Computed values

When orthorhombic Ru2Ni3Al3Si2 in Amm2 (+1% biaxial strain parallel to (001)) is calculated with PET-MAD-S 1.6 (machine-learned potential), the volume per atom is 12.2 Å³ per atom. We ran MACE-MPA-0 (machine-learned potential) on Ti2TaNbO8 in Pnc2 (at 12 GPa) and found that its volume per atom is 10.8 Å³ per atom. When hexagonal MgHf4InC2 in P-6m2 is calculated with DFT (r2SCAN), the volume per atom is 17.8 Å³ per atom. We ran HISS on orthorhombic SrCaIrPtSn4 in Amm2 (-0.5% biaxial strain parallel to (001)) and found that its volume per atom is 23.0 Å³ per atom.